Calculated properties

Formula; Case; Functional; Remark; Result
gas-phase ligand exchange MoCp2Cl2 + SiH3N(CH3)2 → Mo(N(CH3)2)Cp2Cl + SiH3Cl; -; ωB97M-V//ωB97X-D3(BJ); "not checked against measurements; part of the path wasn't followed, so the barrier may be higher"; enthalpy change at 298 K from the separated reactants to the singlet activated complex of step 2 of 2 97.1 kJ/mol
homogeneous gas-phase protolytic reaction between PtF6 and CH3SH producing Pt(CH3S)F5 and HF; -; ωB97M-V//ωB97X-D3(BJ); "this method missed its lab check on activation energies; one step's saddle wasn't found in DFT; strong spin-orbit coupling is left out"; H(TS) − H(separated reactants) at 298 K for triplet step 2 of 2 -213.7 kJ/mol
homogeneous gas-phase protolytic reaction between W(OH)3Br2 and H2O producing W(OH)4Br and HBr; -; ωB97M-V//ωB97X-D3(BJ); "this method missed its lab check on activation energies; strong spin-orbit coupling is left out"; transition-state enthalpy (298 K, doublet, step 1 of 2) relative to infinitely separated reactants -14.6 kJ/mol
gas-phase addition MoO2(acac)2 + BH3 → MoH(O)(BH2O)(acac)2; acac: acetylacetonate; PW6B95-D3(BJ)//ωB97X-D3(BJ); not checked against measurements; enthalpy change at 298 K from the separated reactants to the singlet activated complex of step 2 of 2 -45.4 kJ/mol